DFT results

Crystal  Space group  System  Method  Result
W (wolfram)  #229  interstitial B at the 1/2⟨111⟩ screw dislocation, b = 1/2⟨111⟩, line direction ⟨111⟩, defect spacing of 8.2 Å along the line  DFT (PBEsol)  distance from B to its nearest atom (in the bulk) 1.97 Å; Löwdin charge of B (in the bulk) -0.84 e
Mo (molybdenum)  #229  interstitial B at the 1/2⟨111⟩ 71° mixed dislocation, Burgers vector b = 1/2⟨111⟩, ξ = ⟨111⟩, glide on (110), linear defect density of 1 per 8.1 Å  DFT (PBEsol)  distance from B to its nearest atom (at the core) 2.15 Å; Löwdin charge of B (at the core) -0.88 e; distance of its best site from the core's centre 1.5 Å; excess Voronoi volume of its best site in the clean core 6.3 %
Ir  Fm-3m  interstitial B at the 1/2⟨110⟩ 60° dislocation, Burgers vector 1/2⟨110⟩, line along ⟨110⟩, glide plane (111), one defect per 8.1 Å of line  DFT (PBEsol)  distance from B to its nearest atom (in the bulk) 2.05 Å; Löwdin charge of B (in the bulk) -0.85 e
Si (elemental silicon)  #227  B on Si's site at the perfect 60° dislocation, Burgers vector 1/2⟨110⟩, line along ⟨110⟩, glide plane (111), core structure: glide set, with a 5/7 ring and its core atoms paired along the line, one defect per 15.4 Å of line  r2SCAN meta-GGA  distance from B to its nearest atom (in the bulk, charge -1) 2.08 Å; Löwdin charge of B (in the bulk, charge -1) -0.76 e